orthorhombic P1 Rh1 S1 in Pca21, (100) face, PS termination above Rh by r²SCAN -> occupied surface-state energy relative to the VBM 0.66 eV, energy separation of unfilled surface states below the conduction-band bottom 0.59 eV, directionally averaged tensile surface stress 0.0 N/m
C8H18Cu3N12O6S2 in P-1, (10-1) surface, ending in N over CuHO by r²SCAN+rVV10 -> occupied surface-state energy relative to the VBM 0.13 eV, directionally averaged tensile surface stress -0.1 N/m
orthorhombic B1 Ca1 O4 Sc1 in Pnma, (210) face, 3 O termination above OB by r²SCAN -> occupied surface-state energy relative to the VBM 0.13 eV, directionally averaged tensile surface stress 0.8 N/m
monoclinic Ir1 Li1 O6 Sr3 in C2/c, (010) face, 2 Sr termination above 2 O by r²SCAN -> occupied surface-state energy relative to the VBM 0.11 eV, directionally averaged tensile surface stress 0.6 N/m
Ni3Mo2O8(TeO3) in C2/m, (110) surface, ending in O over Ni, O (out of MoO2), MoO (out of MoO2), O and O by r²SCAN+U -> occupied surface-state energy relative to the VBM 0.12 eV, directionally averaged tensile surface stress 0.8 N/m
trigonal Ca1 O3 Sr2 in P-3m1, (10-11) face, a half layer of Ca termination above O by r²SCAN -> occupied surface-state energy relative to the VBM 0.12 eV, energy separation of unfilled surface states below the conduction-band bottom 1.28 eV, directionally averaged tensile surface stress 0.1 N/m
monoclinic Mo1 O5 P1 in Cc, (010) face, 2 O (out of MoO2) termination above Mo (out of MoO2) and O by r²SCAN+U -> occupied surface-state energy relative to the VBM 0.11 eV, directionally averaged tensile surface stress -0.2 N/m
Gd3NbO7 in C2221, (011) surface, ending in O over O and O by r²SCAN -> occupied surface-state energy relative to the VBM 0.12 eV, directionally averaged tensile surface stress 2.6 N/m